Calculated properties

D03-ordered AlFe3, -1.2% uniaxial deformation along [111] / HISS (remark: doubtful: the cells may be in different spin or electronic states, so their differences needn't come from the stated change) / mean atomic volume: 13.1 Å³ per atom
Sn3Br4I2 (space group P-3m1, trigonal), (0001) biaxial strain, ε_∥ = +2%, ε_⊥ = 0 / DFT-LDA / CBM effective mass: 0.55 mₑ